First-principles data

* (110) CsCl-type RhAl surface, 17.0 Å film: PET-OMAD-S (machine-learned potential) surface energy σ 1.90 J/m²
* 2H-SnS₂ in P3̄m1, #164, nanosheet, 1 layer: DFT-LDA ionization energy 6.91 eV [experiment: SnS2 (P-3m1): ionisation energy 6.54 eV]
* GeSi3C3Sn in P3m1, neutral C vacancy (site 1 of 3), under -1.5% of biaxial strain in the (0001) plane (on the ordered crystal's own axes), 32-atom cell: DFT (PBE) density of electronic states g(E) within roughly 0.4 eV on either side of the Fermi level 0.141 states/eV per atom
* LaSe, (110) surface slab, about 8 Å thick, with Lu for the outermost La: DFT (PBEsol) nearest-neighbor distance averaged over all atoms 2.838 Å, vertical distance between the top and bottom atoms 6.341 Å, distance from a substituted site to the nearest host atom in the film 2.674 Å